Computed values

r2SCAN gives HfMn4As2 [P42/mnm] a density of states N(E) averaged over approximately E_F ± 0.4 eV of 0.694 states/eV per atom, a near-E_F spin polarization of -5.66 % and a max. atomic spin moment m_s of 1.634 Bohr magnetons.
LAK gives Zr2Al2Si2C5 [R-3m] a density of states N(E) averaged over approximately E_F ± 0.4 eV of 0.122 states/eV per atom.
WC predicts that a Si dopant on an O site (Si_O) in BaWO4 [C2/c] (substitution level 1/16) (remark: doubtful: it includes the strain energy of another functional's geometry) has an energy of substitution of 7.4 eV.
PBEsol gives a (001)-oriented Ti5Ru6Al surface [Immm] (12.9 Å thin film) an E_vac − E_F of 4.6 eV.
PBEsol gives a (100)-oriented KLiCrO4 surface [I-4] (5.5 Å thin film) an E_vac − E_VBM of 5.8 eV.
HSE06 gives a neutral La monovacancy (V_La) (site 2 of 2) in LaZnAl [Imm2] (periodic cell with 24 atoms) (remark: doubtful: the average over energy may be far from the value at the Fermi level itself, and can even change the other way) a density of states N(E) averaged over approximately E_F ± 0.4 eV of 0.420 states/eV per atom.
LDA gives a (110)-oriented InNiBi surface [F-43m] (11.2 Å thin film) an E_vac − E_F of 4.3 eV.
r2SCAN+D3(BJ) predicts that an ultrathin sheet of TiP2O6F2 [P-3] (2L) has an E_vac − E_VBM of 8.8 eV.